Computed values

| formula | case | theory | remark | surface energy (mean of both faces, relative to the crystal and free NH3 at 0 K) [J/m2] | energy relative to the bulk monoclinic (P21/c) phase and free NH3 at 0 K [meV per cation] | energy change from the bare film (per NH3 taken up, negative if favorable) [eV] |
|---|---|---|---|---|---|---|
| a free-standing (001) film of 6 cation layers cut from monoclinic (P21/c) HfO2 | with 2 NH3 taken up on each face per 26 Å² cell | one-shot HSE06 on r²SCAN+rVV10 orbitals and geometries | not checked against measurements | 0.5 | 142.2 | -0.904 |